Calculated properties

crystal  space group  method  bulk modulus [GPa]
tetragonal LaNiGe (lanthanum nickel germanide)  I41md  DFT-PBEsol  98